Calculations on TaFeP (tantalum iron phosphide) (space group #62) with DFT-r2SCAN yield an enthalpy of formation of -0.73 eV/atom.

Calculations on LiAlGeS4 (space group #82) with DFT-HSE06 yield a theoretical band-gap energy of 3.77 eV.

Calculations on Fe4Co intermetallic (space group #65) with DFT-r2SCAN yield a crystal density of 8.15 g/cm³, a ΔE vs. competing phases of 6 meV/atom, a cohesive energy (E_coh) of 4.78 eV/atom and a density of states at the Fermi energy of 0.43 per eV per atom.

In the lab, LiTaO3 (R3c) shows a formation enthalpy of -1419.2 kJ/mol (hexagonal, 298 K). Calculations on ferroelectric lithium metatantalate (space group #161) with DFT-r2SCAN yield an enthalpy of formation of -2.95 eV/atom.